First-principles data

crystal; system; method; remark; average inverse phonon lifetime due to defects at 2 THz [ns⁻¹]; average inverse phonon lifetime due to defects at 3 THz [ns⁻¹]; average inverse phonon lifetime due to defects at 4 THz [ns⁻¹]; average inverse phonon lifetime due to defects at 6 THz [ns⁻¹]; average inverse phonon lifetime due to defects at 8 THz [ns⁻¹]; average inverse phonon lifetime due to defects at 12 THz [ns⁻¹]
4H-SiC; point defect Y_Si, 4H phase, silicon k position, q = -1, 1×10²⁶ defects/m³, no scattering by free electrons or holes; PBEsol (partly with r2SCAN force constants) + T-matrix and Boltzmann transport; "the same calculation in r2SCAN missed its lab check on dopants that give free carriers; the defect's scattering is probably a little low; from a small supercell, whose images affect the defect strongly"; 1.9; 49; 600; 76; 91; 78